Calculations on S_Ge at the a-Ti0.50(Si,Ge)0.50/Si0.5Ge0.5 contact (plane 2, site 4, 2 Ge + 2 Si neighbours, wide sample 1) with r2SCAN (VASP, relaxed) yield a segregation energy ΔE_seg vs. bulk of -1.99 eV, a shift in the Schottky barrier for electrons of -0.224 eV and a volume increase due to the dopant of 2.82 Å³.